| Compound | System | Theory | Remark | Result |
|---|---|---|---|---|
| Si dangling bond back-bonded to three Si atoms near the Al2O3/Si(001) interface | 0.5 Å into the Si from interface 2, the lower (001) face of Si against Al2O3, total charge 0, reaction: Si• + H2O → Si-OH + H | LC-ωPBE | one path at one site in one model; the released atom ends up bonded, not free; an end point may not be fully relaxed; the path dips below its start; not checked against measurements | energy change from the isolated neutral dangling bond and gaseous H2O to the initial state 0.08 eV |
| a Si dangling bond (backed by three Si) near the interface of SiO2 on Si0.75Ge0.25(001) strained to Si | 0.8 Å into the Si0.75Ge0.25 from interface 2, total charge 0, reaction: Si• + H2O → Si-OH + H | LC-ωPBE | one path at one site in one model; the bonds that change differ from those named; the released atom ends up bonded, not free; the reactants have a lower arrangement; not checked against measurements | energy change from the isolated neutral dangling bond and gaseous H2O to the initial state 0.36 eV |
| Ge_2Si≡Ge• centre near the interface of SiO2 on relaxed Si0.25Ge0.75(001) | 0.5 Å into the Si0.25Ge0.75 from interface 2, total charge 0, reaction: Ge• + H2O → Ge-OH + H | LC-ωPBE | one path at one site in one model; the released atom ends up bonded, not free; not checked against measurements | energy change from the isolated neutral dangling bond and gaseous H2O to the initial state 0.02 eV; transition-state energy relative to the isolated neutral dangling bond and gas-phase H2O 1.70 eV; ΔEFS vs. DB⁰ + H2O(g) 0.63 eV |
| a Ge dangling bond (backed by three Ge) near the interface of GeO2 on Ge(001) | 1.5 Å into the Ge from interface 2, total charge 0, reaction: Ge• + H2O → Ge-OH + H | HSE06 hybrid DFT | one path at one site in one model; the released atom ends up bonded, not free; an end point may not be fully relaxed; not checked against measurements | energy change from the isolated neutral dangling bond and gaseous H2O to the initial state 0.19 eV |
| threefold-coordinated C atom (Si_3≡C•) near the interface of SiO2 on polar 4H-SiC faces | 0.8 Å into the 4H-SiC from interface 2, the C face, (000-1), of 4H-SiC against SiO2, total charge 0, reaction: C• + H2O → C-OH + H | r2SCAN meta-GGA | one path at one site in one model; the released atom ends up bonded, not free; an end point may not be fully relaxed; the path dips below its start; not checked against measurements | energy change from the isolated neutral dangling bond and gaseous H2O to the initial state -0.29 eV |
| near-interface Si dangling bond with Si-Ge, Si-O and Si-Si back bonds in the stack of SiO2 on Si0.5Ge0.5(001) biaxially strained to match Si | 0.7 Å into the Si0.5Ge0.5 from interface 2, total charge 0, reaction: Si• + H2O → Si-OH + H | r2SCAN meta-GGA | one path at one site in one model; the released atom ends up bonded, not free; not checked against measurements | energy change from the isolated neutral dangling bond and gaseous H2O to the initial state 0.78 eV; transition-state energy relative to the isolated neutral dangling bond and gas-phase H2O 0.90 eV |
| a Ge dangling bond (backed by three Ge) near the interface of Al2O3 on Ge(001) | 0.6 Å into the Ge from interface 2, the lower (001) face of Ge against Al2O3, total charge 0, reaction: Ge• + H2O → Ge-OH + H | RPBE | one path at one site in one model; the bonds that change differ from those named; the released atom ends up bonded, not free; the start is hardly a minimum; not checked against measurements | energy change from the isolated neutral dangling bond and gaseous H2O to the initial state 0.20 eV |